Computed values

Q: What does r2SCAN+rVV10 with HSE06 band edges give for Se vacancy in Ag2HgGeTe3Se (Cm) (in the growth that favours it most) (remark: further charges may be stable)?
A: The formation energy ΔE_f with the Fermi level at the center of the bandgap is 1.26 eV.

Q: What does DFT-r2SCAN give for H migration by the interstitial mechanism in SiC (P63mc) (4H, charge -1)?
A: The (0 0 1) in-plane migration barrier is 2.46 eV and the activation barrier for 3D migration (upper bound) is 3.06 eV.

Q: What does r2SCAN+rVV10 give for the (001) surface of Sr6Bi3O2 (I4/mmm) (ending in Sr over Bi)?
A: The electron work function is 3.70 eV.

Q: What does r2SCAN with HSE06 band edges give for a Rh vacancy (V_Rh) in perovskite LaRhO3 (under the most favorable growth conditions for the defect) (remark: further charges may be stable)?
A: The formation energy ΔE_f with the Fermi level at the center of the bandgap is 0.53 eV.

Task: estimate the DFT-r2SCAN result for Ta interstitial migration in Si2N2O (Cmc21) (orthorhombic, +2 charge state, unpaired electrons: 3).
Answer: barrier to migration in the [0 0 1] direction 1.04 eV and upper limit of the migration energy within the (1 0 0) plane 3.92 eV

Q: What does DFT-r2SCAN give for a cubic perovskite LaCuO3(221) slab (outermost layer a half-occupied layer of CuO2, subsurface LaO, from the bulk band edges)?
A: The electron affinity (EA) is 5.13 eV.

Task: estimate the DFT-HSE06 result for a SiTe2(110) slab (I-42d) (outermost layer SiTe2, subsurface SiTe2, from the bulk band edges).
Answer: IP 5.88 eV

Q: What does r2SCAN with HSE06 band edges give for Ti on the Mg site (Ti_Mg) in BaMg3TiN4 (Cm) (on the 2a site, fractional coordinates 0.65, 0, 0.83)?
A: The emission bandwidth at 300 K for hole capture by a center of charge +1 is 0.42 eV.